crystal & space group & theory & remark & configurational energy (P6322 ordering taken as zero) [meV per atom] \\
\hline
hexagonal Zr$_3$C$_2$N & P6$_3$/mcm & r²SCAN+D3(BJ)-ATM & doubtful: it includes the strain energy of another functional's geometry & -16.98 \\